DFT results

Q: What does HSE06@PBE give for Ca2AlTaO6 (I4/m)?
A: The calculated lowest direct bandgap is 6.026 eV.

Task: estimate the GW (G₀W₀@PBE) result for SiWO5 (Pm) (+1.5% biaxial strain in the (001) plane).
Answer: calculated lowest direct bandgap 4.229 eV

Q: What does DFT-HSE06 give for cinnabar (mercury sulfide) (P3221)?
A: The calculated lowest direct bandgap is 1.845 eV.
Experimentally, HgS (P3221) has a band gap of 2.1 eV (red form).

Task: estimate the HSE06@PBE result for the barium calcium tungsten sulfide Ba2CaWS6 (I4/m) (+3% equibiaxial strain in (100), other strain components zero).
Answer: calculated lowest direct bandgap 1.360 eV